First-principles data

| Compound | Symmetry | System | Method | Remark | Result |
|---|---|---|---|---|---|
| amorphous In-Ga-Zn oxide (In:Ga:Zn = 4:2:3) | - | O atom (bonded to 4 In; 2.92 Å from the defect) at an O vacancy (charge +2; the missing O was bonded to 1 In, 1 Ga and 1 Zn; nearest metals In at 2.3 Å, Zn at 2.7 Å, Zn at 2.7 Å, Ga at 3.2 Å and Ga at 3.4 Å) | r2SCAN meta-GGA | such values missed their lab check; a learned potential made the glass; includes a lasting rearrangement of the glass | ¹⁷O QCC (C_Q) 2.91 MHz; quadrupolar asymmetry 0.74 |
| c-silicon | - | Au-Ge pair (Au<sub>Si</sub>–Ge<sub>Si</sub>), net spin 2 μB at charge +1 and 3 μB at charge 0 | r2SCAN meta-GGA | the spin is unsure; from an extrapolated curve; such barriers missed their lab check, and real ones can be far lower | classical thermal barrier for electron capture from the 1D configuration-coordinate model, starting charge state +1 1.25 eV; classical hole trapping barrier from configuration-coordinate potential energy curves, defect charge 0 before capture 0.10 eV |
| hydroxylated rutile SnO<sub>2</sub> (110) surface with terminal and bridging OH densities of 4.7 and 4.7 nm⁻² respectively | - | reaction O-InCl2* + H2O → O-InCl(OH)* + HCl (co-reactant's ligand exchange; following O-H* + InCl3 → O-InCl2* + HCl; the grafted In is bonded to one O and one OH of the surface), 1.29 nm² cell | RPBE//r2SCAN+rVV10 | r2SCAN+rVV10 missed its lab check on barriers; sensitive to the slab's thickness | E<sub>a</sub> from the adsorbed state 1.11 eV; transition-state energy relative to the separated reactants 0.69 eV; reverse activation barrier measured from the adsorbed final state 0.08 eV |
| 4H-SiC | P63mc | Cd on Si's site, 4H polytype, charge 0, spin 1, on the hexagonal site of Si, about Cs symmetry, nucleus: Si with 4 C at 1.85 to 1.89 Å, 1.85 Å from the atom with the most spin, mean of 2 alike | r2SCAN on HSE06 geometries | rough, as it's sensitive to the k-mesh; the isotropic part lacks core polarization | ²⁹Si isotropic hyperfine coupling constant 11.6 MHz; b(²⁹Si) (A∥ = a + 2b) -0.78 MHz |
| Ge4SeS3 | P-1 | Si on S's site, an ordered alloy, on the 2i site with 3 Ge neighbours at a mean 2.44 Å | HSE06 hybrid DFT | - | closest silicon–germanium distance, charge state 0 2.44 Å; magnitude of the Si displacement from its lattice site for defect charge 0 0.66 Å; closest silicon–germanium distance, charge state -2 2.45 Å; magnitude of the Si displacement from its lattice site for defect charge -2 0.11 Å |
| clean GaAs (111)A substrate with the (2×2) surface structure | - | reaction Sb2(g) → Sb2* (adsorption of a growth species), 1.66 nm² cell | RPBE//r2SCAN+rVV10 | not checked against measurements | energy of adsorption (negative when energetically favourable) -0.64 eV |
| tetragonal niobium nitride Nb<sub>4</sub>N<sub>3</sub> | I4/mmm | La diffusing by the vacancy mechanism, on Nb's site, paired with a vacancy of Nb | r2SCAN meta-GGA | not checked against measurements; activation energies built on it missed their lab check | migration energy in the (001) plane 3.34 eV; upper bound on the migration barrier for three-dimensional diffusion 4.56 eV; energy of the highest solute–vacancy exchange transition state above the lowest-energy solute–vacancy pair 2.99 eV |
| amorphous oxide of In and Ga in the atomic ratio 1:2 | - | O atom (neighbours Ga at 1.84 Å (which has 5 O), Ga at 1.90 Å (5 O), In at 2.12 Å (6 O)), defect-free, quenched sample 4, 1 eV broadening, energy scale calibrated to ZnO's measured peak | r2SCAN with a full core hole | such values missed their lab check; a learned potential made the glass | O K-edge absorption onset at a cross section of 0.25 Mb 532.34 eV; centroid energy of the O K-edge absorption spectrum between 528 and 548 eV 539.03 eV; 1st peak energy in O K-XANES (of 2 peaks) 534.1 eV; energy of the 2nd of 2 peaks in the O K-edge XANES 540.5 eV |
| clean rutile TiO<sub>2</sub>(110) | - | ordered monolayer of the phosphonic acid C12H24F3O3P (R-PO(OH)2 → RPO3H* + H*, R = 12,12,12-trifluorododecyl, H* on a surface anion), 2.61 molecules per nm², 1 per cell | BEEF-vdW on rev-vdW-DF2 geometries | this kind of calculation missed its lab check; sensitive to the slab's thickness; such changes were mostly too negative | work function shift ΔΦ on coating (vacuum-level step, excluding band bending) -0.82 eV |
| clean β-Ga<sub>2</sub>O<sub>3</sub> (010) surface | - | ordered monolayer of the thiol C4H10S (R-SH → RS* + H*, R = butyl, H* on a surface anion) | optB88-vdW on rev-vdW-DF2 geometries | not checked against measurements; the uncoated surface has a lower, rebuilt form; a small difference, which magnifies errors | reaction energy ΔE<sub>r</sub> per molecule inserted into the monolayer (from 1.46 to 2.91 molecules/nm², negative if downhill) -2.3 eV; reaction energy ΔE<sub>r</sub> per molecule inserted into the monolayer (from 2.91 to 4.37 molecules/nm², negative if downhill) -1.7 eV |
| HCHO* → CH<sub>2</sub>* + O* on Ru(0001) with 1.9 nm⁻² of preadsorbed 1,3-cyclohexadiene | - | 1.59 nm² cell, chd: 1,3-cyclohexadiene | r2SCAN+rVV10//rev-vdW-DF2 | the same calculation in rev-vdW-DF2 missed its lab check on clean surfaces' barriers; any barrier to entering the layer is left out | apparent activation barrier, referenced to the gas-phase reactant -0.63 eV |
| Pca2₁ ZrO<sub>2</sub> with 6.25% Sc on cation sites and 3.12% H on anion sites | - | stress-free, one quasi-random Zr30Sc2O62H2 cell | DFT-LDA | not checked against measurements | cell parameter a 5.201 Å; b 5.012 Å; lattice parameter c 5.033 Å |
| MgO | Fm-3m | F on O's site next to Ti on Mg's site, charge +1, spin 1, about C4v symmetry, nucleus: O with 6 Mg at 2.08 to 2.15 Å, 3.62 Å from the atom with the most spin, mean of 4 alike | DD-PBE0 on HSE06 geometries | - | Fermi contact hyperfine coupling a<sub>iso</sub> of ¹⁷O -0.06 MHz; ¹⁷O dipolar hyperfine coupling T (A∥ = a<sub>iso</sub> + 2T) -0.26 MHz; ¹⁷O NQCC 0.36 MHz; local spin population from Voronoi analysis 0.001 electrons |
| hexagonal lanthanum oxide | - | Sn substitutional on La, net spin 0 μB at charge +1 and 1 μB at charge 0, in a metastable form at charge +1 | HSE06 hybrid DFT | one charge is never the lowest (negative U); the host also self-traps holes; such values missed their lab check | full width at half maximum of the emission band at 0 K for hole capture at charge 0 0.47 eV |
| amorphous InGaZnO<sub>4</sub> surface carrying 6.9 × 10¹⁴ OH/cm² | - | band of the symmetric Si-O stretch of O bonded to Ga and Si (mixed with the bend of OH bonded to Ga and In; Ga-O stretch of O bonded to Ga and Si; one mode per cell) at the reacting site after the step O-H* + O-SiH3* → (O)2SiH2* + H2 (earlier: SiH3(NiPr2) binds at O-H and loses NiPr2 as HNiPr2), 1.2 nm² cell | DFT (PBEsol) | one small patch, and a learned potential made the glass; the product may have lower forms | mean internuclear distance r of the bonds taking part in the stretch 1.639 Å |
| gaseous SnMe3(CH2tBu) | - | name: trimethyl(neopentyl)tin | binary-encounter-Bethe (BEB) theory on G0W0 levels//ωB97X-D3(BJ) | not checked against measurements | Maxwellian electron-impact ionization rate coefficient at T<sub>e</sub> = 2 eV 7e-16 m³/s; Maxwellian electron-impact ionization rate coefficient at T<sub>e</sub> = 3 eV 5.9e-15 m³/s; Maxwellian electron-impact ionization rate coefficient at T<sub>e</sub> = 5 eV 4e-14 m³/s; Maxwellian electron-impact ionization rate coefficient at T<sub>e</sub> = 10 eV 2.1e-13 m³/s |